First-principles data

With r2SCAN+rVV10, we obtain for the copper magnesium aluminum selenide CuMg₂AlSe₄ (Pmn2₁) a formation enthalpy of -1.08 eV/atom.

Calculations on intermetallic ScPt₂ (I4₁/amd) with Meep, on r2SCAN yield an extinction ratio of the wire-grid polariser at a wavelength of 365 nm of 35.2 dB and a wire grid polarizer transmission (365 nm) of 65 %.

With phonons alone in PBEsol, with the spins held in order, at 300 K, we obtain for intermetallic GdIn₃ (Pm3̄m) a phonon-limited electrical resistivity at room temperature of 14.17 micro-ohm cm.

With r2SCAN+rVV10, we obtain for Ga2GeTe (P-4m2) a rigidity modulus of 34 GPa and a modulus of elasticity of 85 GPa.

With r2SCAN+U, we obtain for VO (vanadium monoxide) (Pmmn) a formation enthalpy of -2.12 eV/atom. As measured, VO (face-centred cubic, NaCl type, Fm-3m) has a formation enthalpy of -432 kJ/mol (298 K).

With r2SCAN meta-GGA, we obtain for the (011) facet of palladium silicide Pd₅Si (C2/m) an E_vac − E_F of 4.78 eV.

Calculations on the (311̄) facet of holmium molybdenum carbide Ho₂Mo₂C₃ (C2/m) with r2SCAN meta-GGA yield a γ_surf of 1.67 J m-2.

With r2SCAN+rVV10, we obtain for intermetallic Nb₆MoRu(103) (I4/mmm) an E_vac − E_F of 3.90 eV.

Calculations on PbCrO₄B (Pnma) with Meep, on r2SCAN+U with the gap of HSE06 yield an extinction ratio of the wire-grid polariser at a wavelength of 193 nm of 33.0 dB and a wire grid polarizer transmission (193 nm) of 20 %.

With r2SCAN meta-GGA, we obtain for NbSiSb (P4/nmm) a density of 7.35 g/cc, an energy relative to competing phases of -28 meV per atom, a cohesive energy E_c of 5.01 eV/atom and a total density of states (TDOS) at E_F of 0.16 per eV per atom.

With r2SCAN+rVV10, we obtain for Tl₅Sb₁₀As₃S₂₂ (P1) a formation enthalpy of -0.34 eV/atom.

With r2SCAN meta-GGA, we obtain for BaSi₄O₉ (P321) an orientationally averaged coefficient of linear thermal expansion α_L at room temperature from fully quasiharmonic r²SCAN calculations of 4.7 10⁻⁶/K and a degree of cancellation of the positive thermal expansivity contribution by negative-γ phonon modes at room temperature (r2SCAN meta-GGA) of 1 %.